Calculated properties

Within PBEsol on HSE06 geometries, the Te–C complex (TeSi–CSi) in elemental silicon-I (charge +1, spin 1/2, about C3v symmetry, nucleus: Si with 4 Si at 2.35 to 2.36 Å, 5.51 Å from the atom with the most spin, mean of 3 alike) (remark: sensitive to the k-mesh; the isotropic part lacks core polarization) is found to have an isotropic ²⁹Si hyperfine coupling a of -7.09 MHz and an axial ²⁹Si hyperfine coupling b (A∥ = a + 2b) of -1.34 MHz. Within r2SCAN+rVV10, a C atom (bonded to 3 H and F) of intact adsorbed CH3F on clean (0001) face of Al$_{2}$O$_{3}$ in the alpha phase (surface coverage 0.73 nm⁻²) is found to have a shortest bond length C-H of 1.08 Å, a longest bond length C-H of 1.09 Å, a bond length C-F of 1.46 Å and a height above the adsorbate-free surface's top heavy atom of 2.6 Å. Within optB86b-vdW on r2SCAN geometries, interstitial vanadium diffusion in Ta$_{2}$AlC (P6$_{3}$/mmc, no. 194) is found to have a magnetic moment of V (at the transition state) of 0 μB. Within RPBE on rescaled rev-vdW-DF2 geometries, interstitially dissolved subsurface B in TiN(100) (1.4 B atoms/nm², lowest-energy site 2.15–4.3 Å below the surface) (remark: the same calculation in rev-vdW-DF2 missed its lab check on pure metals) is found to have an absorption energy (B taken from gaseous BH3 minus 3/2 H2, negative if exothermic) of 4.13 eV and an energy relative to B on the surface of 3.19 eV. Within transition-state theory on rev-vdW-DF2//r2SCAN+rVV10, the reaction GaCl(g) + H* → GaHCl* (insertion in a surface bond) at a surface N atom on H-covered (000-1) surface of GaN (3/4 ML H, 1.05 nm² supercell) (remark: not checked against measurements) is found to have a log10 of the rate of crossing the barrier in s⁻¹ (from the gas at 1 Torr, per free site, 700 °C) of 0.3, a log10 of the rate of crossing the barrier in s⁻¹ (from the gas at 1 Torr, per free site, 900 °C) of 0.8, a log10 of the rate of crossing the barrier in s⁻¹ (from the gas at 1 Torr, per free site, 1100 °C) of 1.1, a log10 of the rate constant of crossing the barrier in s⁻¹ (from the adsorbed state, 700 °C) of 4.3, a log10 of the rate constant of crossing the barrier in s⁻¹ (from the adsorbed state, 900 °C) of 5.8 and a log10 of the rate constant of crossing the barrier in s⁻¹ (from the adsorbed state, 1100 °C) of 6.8. the conversion of adsorbed CCHCH$_{2}$CHCCHCHC and adsorbed oxygen into adsorbed CCHCHCHCCHCHC and adsorbed OH on Pt(111) was studied in harmonic transition-state theory on optB88-vdW//rev-vdW-DF2 (remark: the same calculation in rev-vdW-DF2 missed its lab check on barriers), where its log10 of the forward rate constant in s⁻¹ (200 °C, per site at unit coverages) equals -1.7, its log10 of the forward rate constant in s⁻¹ (300 °C, per site at unit coverages) equals 1.0, its log10 of the forward rate constant in s⁻¹ (400 °C, per site at unit coverages) equals 2.9 and its log10 of the backward rate constant in s⁻¹ (300 °C, per site at unit coverages) equals 2.0. hydrogen interstitial (H_i) in a-In-Mg-Zn-O with In:Mg:Zn = 3:1:2 (charge +1, hydroxyl O bonded to Mg at 2.06 Å and In at 2.20 and 2.29 Å, next O at 1.84 Å from H) was studied in r²SCAN (remark: a learned potential made the glass; this method's wavenumbers just missed their lab check), where its harmonic O-H stretch wavenumber equals 3340 cm-1, its O-H bond length equals 0.984 Å and its Bader charge of H equals 0.62 e. Within r2SCAN+rVV10, the etch step COF2(g) → COF (on 1 La and 1 O) + F (on 3 La), with the surface's La-O formed (COF2 breaking its C-F bond) on bare hex-La$_{2}$O$_{3}$(0001) (supercell cross-section 1.20 nm²) (remark: the saddle covers only a later part of the step) is found to have a zero-point correction to the transition-state energy (relative to the separated reactants) of 0.03 eV. interstitial O at the (112)[1-10] symmetric tilt grain boundary in C11b MoSi$_{2}$ (one solute per 0.82 nm² of boundary area) was studied in RPBE (remark: not checked against measurements), where its Rice-Wang change in the work of separation per solute atom (negative if embrittling) (solute left where the cleavage finds it) equals -1.89 eV. The etch step *Zr + *OH + HF(g) + NH3(g) → *Zr-F + H2O(g) + NH3(g) (HF turning OH into H2O, with NH3 as the proton's relay) on hydroxylated monoclinic ZrO$_{2}$(-111) with 2.3 terminal OH, 2.3 bridging OH and 2.3 H$_{2}$O per nm² (supercell cross-section 1.33 nm²) was studied in HSE06-D3(BJ)//r2SCAN+rVV10 (remark: not checked against measurements; a higher saddle may lie on the way; the product is barely a minimum; the saddle covers only a later part of the step; the saddle covers only part of the step), where its reverse barrier (from the adsorbed products) equals 0.03 eV. Within r2SCAN+rVV10//rev-vdW-DF2, the reaction SiH3N(C(CH3)(NCH3))(CH3)* → SiH2N(C(CH3)(NCH3))(CH3)* + H* on Ni/Si-terminated NiSi(010) (axes b < a < c) (remark: the same calculation in rev-vdW-DF2 missed its lab check; it probably has a faster way to split) is found to have an activation barrier from the adsorbed reactant of 0.05 eV and an energy of the transition state relative to the gas-phase reactant of -2.45 eV. Within harmonic transition-state theory on optB88-vdW//rev-vdW-DF2, the dissociation of adsorbed SiH$_{3}$Cl into adsorbed SiH$_{2}$Cl and adsorbed H on the Si-terminated (011) surface of MnP-type RhSi (b < a < c setting) precovered with 8.8 Cl per nm² (cell cross-section 1.58 nm^2) (remark: the same calculation in rev-vdW-DF2 missed its lab check on clean surfaces' barriers; the layer rearranges into a higher form than its reference, and a lower one may exist; an adsorbed state may be short-lived) is found to have a log10 of the backward rate constant in s⁻¹ (300 °C, per site at unit coverages) of 2.5. Within HSE06 on r2SCAN geometries, an In atom (bonded to 6 O; 2.47 Å from the defect) at an O vacancy with one H 6.8 Å away (charge +1; as H on metal; the missing O was bonded to 2 In, 1 Ga and 1 Zn; the metals nearest to the vacant site are Zn at 1.9 Å, In at 1.9 Å, Ga at 2.3 Å, In at 2.5 Å and In at 3.4 Å) in amorphous In-Ga-Zn oxide (In:Ga:Zn = 3:2:1) (remark: such values missed their lab check, which had only other elements; a learned potential made the glass; includes a lasting rearrangement of the glass) is found to have a quadrupole coupling C_Q of ¹¹⁵In of 197 MHz. beryllium and tin co-doped GaN, rocksalt phase, at 4.17% and 4.17% of the cation sites, respectively (fully relaxed Ga$_{44}$Be$_{2}$Sn$_{2}$N$_{48}$ supercell, one special quasi-random structure) was studied in r2SCAN+rVV10 (remark: this method missed its lab check), where its energy relative to the wurtzite phase equals 857.3 meV per formula unit. Within r2SCAN+rVV10, the bilayer with HfSe$_{2}$ below and SnSSe above, AbC AcB stacking, SnSSe layered Se-Sn-S from the bottom (stacking order: bottom → top, anions: uppercase, in-plane lattices: strained to match) (remark: not checked against measurements) is found to have an interlayer spacing between the facing atomic planes of 3.151 Å, an electrostatic potential step (vacuum above minus below) of -262.8 mV, an interlayer shear mode of rigid layers of 14.9 cm-1, an interlayer breathing mode of rigid layers of 28.1 cm-1 and an electron transfer from the lower layer to the upper of -0.13 ×10¹² cm⁻². Within r2SCAN ΔSCF on r2SCAN+rVV10 geometries, a Cl atom (bonded to Si, and to Ta of the surface; one of 2 alike) of intact adsorbed SiH2Cl2 on bare cubic TaN(100), distorted (coverage 0.65 per nm²) (remark: not checked against measurements; the thin slab distorts; the surface is metastable, as it has a lower form; the slab is probably too thin, so it may be 0.4 eV off; at best metastable, as a reacted form is lower) is found to have a core-level Cl 2p3/2 binding-energy shift (relative to Cl bonded to Si in gaseous SiH2Cl2, after adding the adsorbate-free surface's work function) of -3.31 eV, an initial-state part of the Cl 2p3/2 shift (relative to Cl bonded to Si in gaseous SiH2Cl2, after adding the adsorbate-free surface's work function) of -0.74 eV and a final-state (screening) part of the Cl 2p3/2 shift (relative to Cl bonded to Si in gaseous SiH2Cl2, after adding the adsorbate-free surface's work function) of -2.57 eV.